DFT results

Calculations on the gas-phase dissociation SiCl(NMe2)3 → SiCl(NMe2)2 + NMe2 with ωB97M-V//ωB97X-D3(BJ) (remark: not checked against measurements) yield a BDE at 0 K of 4.29 eV.

With r2SCAN ΔSCF on r2SCAN+rVV10 geometries, we obtain for an N atom (bonded to 2 C and Zr, and to Al of the surface; one of 2 alike) of intact adsorbed ZrCp(NMe2)3 on clean (0001)-oriented α-Al2O3 surface (coverage 0.73 per nm²) (remark: not checked against measurements; partly dissociated, with a bond stretched by over 18%; at best metastable, as a reacted form is lower) a ΔE_B(N 1s) vs. gas-phase CpZr[N(CH3)2]3 (N bonded to 2 C and Zr) of 0.40 eV, an initial-state part of the N 1s shift (relative to N bonded to 2 C and Zr in gaseous ZrCp(NMe2)3) of 1.01 eV and a final-state (screening) part of the N 1s shift (relative to N bonded to 2 C and Zr in gaseous ZrCp(NMe2)3) of -0.61 eV.

Calculations on a substitutional titanium atom (TiMo) in Mo (Im-3m) with PBEsol on r2SCAN geometries (remark: not checked against measurements) yield a Ti defect formation energy (reference: elemental bulk Ti) of -0.92 eV.

With B2GP-PLYP-D3(BJ)//ωB97X-D3(BJ), we obtain for PH2⁺ formation from gas-phase PH3 (e⁻ + PH3 → PH2⁺ + H + 2e⁻) (remark: not checked against measurements) a thermochemical threshold E_th(0 K) of 13.18 eV.

Calculations on Ti(N(CH3)2)Cl2* → TiCl2* + N(CH3)2* on the Al-terminated γ-TiAl(110) surface with harmonic transition-state theory on r2SCAN+rVV10//rev-vdW-DF2 (remark: the same calculation in rev-vdW-DF2 missed its lab check on barriers; the energy of spin polarization is rev-vdW-DF2's; the slab's lower magnetic state isn't used) yield a log10 of the forward rate constant in s⁻¹ at 200 °C of 1.5, a log10 of the forward rate constant in s⁻¹ at 300 °C of 3.5, a log10 of the forward rate constant in s⁻¹ at 400 °C of 4.9 and a log10 of the backward rate constant in site⁻¹ s⁻¹ at 300 °C and unit coverages of 7.0.

Calculations on a Ga atom (bonded to 5 O; to 4 O without the defect; 2.80 Å from the defect) at interstitial H (charge +1; as a hydroxyl; nearest metals Ga at 2.4 Å, Ga at 2.5 Å, Ga at 2.5 Å, Ga at 2.7 Å and Ga at 2.8 Å) in amorphous Ga2O3 with HSE06 on r2SCAN geometries (remark: such values missed their lab check; a learned potential made the glass; the sign means little, as η is near 1) yield a ⁷¹Ga quadrupolar coupling constant C_Q of 13.4 MHz.

With r2SCAN+rVV10, we obtain for a free-standing (100) slab of antipolar orthorhombic (Pbca) HfO2 with 6 cation layers (indexed on a 10.0 × 5.2 × 5.0 Å cell, with 1 H2O taken up on each face per 26 Å² cell) (remark: not checked against measurements) a mean QTAIM charge of the cations in cation plane 1 from the surface (top and bottom averaged) of 2.62 e, a mean QTAIM charge of the cations in cation plane 2 from the surface (top and bottom averaged) of 2.65 e and a mean QTAIM charge of the cations in cation plane 3 from the surface (top and bottom averaged) of 2.66 e.

Calculations on Si(OEt)4 adsorbed on bare amorphous InGaZnO4 (coverage 0.86 per nm², intact) with r2SCAN+rVV10 (remark: one small patch, and a learned potential made the glass; at best metastable, as a reacted form is lower in r2SCAN+rVV10) yield a slab deformation energy of 1.50 eV, a deformation energy of the adsorbate of 3.93 eV, an adsorbate-surface interaction energy relative to the deformed fragments of -7.92 eV and a nonlocal dispersion component of E_ads of -0.77 eV.

With RPBE//rev-vdW-DF2, we obtain for the conversion of adsorbed N(CH3)2 and adsorbed N2H4 into adsorbed HN(CH3)2 and adsorbed NH2NH on N/Ti-terminated TiN(100) (remark: a lower minimum lies just before the saddle; the top lies below the separated reactants or products) an E_a relative to separately adsorbed reactants of -0.22 eV.

With r2SCAN+rVV10, we obtain for ZrO2:(La,F) in the polar Pca2₁ phase, 12.5% cation-site La and 6.25% anion-site F (stress-free, one quasi-random Zr28La4O60F4 cell, uniform polarization reversal through the tetragonal structure) an average anion displacement during polarization switching, measured against the cations of 0.510 Å and an average dynamical charge per anion along the switching path of -1.84 e.

With LC-ωPBE-D3(BJ)/SMD//B3LYP-D4 with no outer waters, we obtain for the aqueous equilibrium [Al(H2O)6]³⁺ + NO3⁻ ⇌ [Al(NO3)(H2O)5]²⁺ + H2O (ligand, in any protonation state: nitrate) (remark: the same calculation in ωB97M-V/SMD missed its lab check; the method's mean absolute error on like measurements is 8.8 log units) a log₁₀ K_bind (25 °C) of 2.0.

Calculations on O interstitial in amorphous In-Ga-Zn-O (In:Ga:Zn = 5:1:3) (at a site where it rests at charge 0 as a peroxide ion, with O bonded to Zn at 2.02 Å, Zn at 2.03 Å, In at 2.40 Å, and O bonded to In at 2.13 Å, In at 2.14 Å, Fermi level at the conduction band minimum, against ½O2) with HISS (remark: a learned potential made the glass; not checked against measurements, and a related check on crystals missed; one site in one model) yield an energy required to form the defect in charge state 0 of 0.76 eV.

Calculations on CH3NH on tetragonal MoSi2(112) with Si termination with RPBE//rev-vdW-DF2 (remark: the same calculation in rev-vdW-DF2 missed its lab check) yield a formation energy (gas-phase references: CH4, NH3, H2) of 0.41 eV.

With PBEsol at r2SCAN's lattice, we obtain for a lithium substitutional on zinc paired with a hydrogen interstitial defect (Li_Zn–H_i) in wurtzite ZnO (P63mc) (charge 0, C3v symmetry, local vibrational mode: the highest of 5, mainly a stretch of O-H) a ν_harm of 3588 cm^-1.

Calculations on an isolated pair of neutral B and Mo atoms (lowest electronic state found, relative to the separate atoms) with scalar-relativistic PBE0 (remark: not checked against measurements) yield an interaction energy at a separation of 0.125 Å of 9729.1 eV, an interaction energy at a separation of 0.15 Å of 7027.9 eV, an interaction energy at a separation of 0.2 Å of 4113.2 eV, an interaction energy at a separation of 0.25 Å of 2669.0 eV, an interaction energy at a separation of 0.3 Å of 1793.9 eV and an interaction energy at a separation of 0.35 Å of 1229.6 eV.

With a collision-limit estimate on ωB97M-V//PBE0-D3(BJ), we obtain for the gas-phase reaction HfCl3(acac) → HfCl3 + acac (acac: acetylacetonato) (remark: not checked against measurements) a log10(k∞,max/s⁻¹) at 200 °C of -38.2, a log10(k∞,max/s⁻¹) at 300 °C of -28.0 and a log10(k∞,max/s⁻¹) at 400 °C of -20.9.

Calculations on As on Si's site next to a vacancy of C in 4H-SiC (P63mc) (on the hexagonal site of C and the hexagonal site of Si, net spin 1 μB at charge +2 and 0 μB at charge +1) with HISS (remark: such values missed their lab check) yield a vertical emission energy for radiative electron capture at charge state +2 of 1.99 eV, a vertical absorption energy for exciting an electron from the defect at charge +1 to the conduction band of 2.98 eV, an E_em for hole capture at q = +1 (vertical, if radiative) of 0.70 eV and a vertical excitation energy from the VBM to the defect level, initial charge state +2 of 1.69 eV.

Calculations on a molybdenum interstitial defect (Mo_i) in AlSb (F-43m) (with the pure elements as reservoirs) with rev-vdW-DF2 with HSE06 band edges (remark: a lower state may be missing; not checked against measurements) yield a defect formation enthalpy with the Fermi energy at midgap of 2.78 eV and an equilibrium charge state for a mid-gap Fermi level of 0.00 e.

With HSE06, we obtain for B2 YIn (r2SCAN structure) an average Fermi velocity of 7.20 ×10⁵ m/s.

Calculations on Hf/N-terminated HfN(100) with adsorbed HN(CH3)2 with r2SCAN+rVV10//rev-vdW-DF2 (remark: the same calculation in rev-vdW-DF2 missed its lab check on binding energies; the program warned about an electronic state) yield a ΔG of adsorption at 200 °C and a pressure of 10 Pa, harmonic adsorbate model of -0.08 eV, a ΔG of adsorption at 300 °C and a pressure of 10 Pa, harmonic adsorbate model of 0.17 eV and a ΔG of adsorption at 400 °C and a pressure of 10 Pa, harmonic adsorbate model of 0.42 eV.

Calculations on an aluminum substitutional on zirconium paired with a hydrogen interstitial defect (Al_Zr–H_i) in monoclinic ZrO2 (charge -2, atom: Al with 5 O at 1.86 to 2.04 Å, part of the defect) with PBEsol ΔSCF on r2SCAN geometries (remark: such values missed their lab check, which had only other elements) yield an Al 2p core-level binding energy shift relative to substitutional Al on the Zr site in charge state -1 of -0.47 eV.

With optB88-vdW//rev-vdW-DF2, we obtain for SiCl4_ad → SiCl3_ad + Cl_ad on RhSi(011) (MnP-type, Si-terminated, axes b < a < c) (remark: the same calculation in rev-vdW-DF2 missed its lab check) an E_a from the adsorbed reactant of 0.88 eV and an E_TS relative to the gas-phase reactant of 0.33 eV.

Calculations on a neutral Mg atom interacting with a neutral Au atom in vacuum (lowest electronic state found, relative to the separate atoms) with scalar-relativistic LDA (remark: not checked against measurements) yield an interaction energy at a separation of 0.25 Å of 8950.1 eV, an interaction energy at a separation of 0.3 Å of 5729.8 eV, an interaction energy at a separation of 0.35 Å of 3856.3 eV, an interaction energy at a separation of 0.4 Å of 2695.2 eV, an interaction energy at a separation of 0.45 Å of 1927.0 eV and an interaction energy at a separation of 0.5 Å of 1399.7 eV.

Calculations on the reaction CH3* → CH2* + H* on Rh(111) precovered with 6.0 CH3 per nm² (1.01 nm² cell) with rev-vdW-DF2 (remark: not checked against measurements; the search may have missed a lower arrangement of the layer) yield a reaction energy with each species adsorbed separately of -0.15 eV.